Task: estimate the r²SCAN on r²SCAN+rVV10 geometries result for an M-phase (P21/c) ZrO2 (011) film with 8 layers of metal ions and vacuum on both sides (surface loading of 4 H2O for every 38 Å² of each face) (remark: not checked against measurements; some molecules are loosely bound and turn easily; sensitive to the arrangement of H).
Answer: unsigned vacuum potential jump ΔV_vac between opposite faces 0.01 eV

Q: What does LDA on r²SCAN+rVV10 geometries give for a free-standing (100) slab of tetragonal (P42/nmc) HfO2 with 8 cation layers (H2O adsorbed on both surfaces at 1 per 37 Å² each, indexed to lattice parameters 3.6, 3.6 and 5.2 Å) (remark: not checked against measurements; it may have no barrier to the lower form; sensitive to the arrangement of H; only metastable)?
A: The unsigned vacuum potential jump ΔV_vac between opposite faces is 1.02 eV.

Task: estimate the LDA on r²SCAN+rVV10 geometries result for an M-phase (P21/c) Hf0.5Zr0.5O2 (-101) film with 8 layers of metal ions and vacuum on both sides (Hf planes alternating with Zr planes, HCl coverage: 1 per 35 Å² cell on each face) (remark: not checked against measurements; sensitive to the arrangement of H).
Answer: unsigned vacuum potential jump ΔV_vac between opposite faces 0.00 eV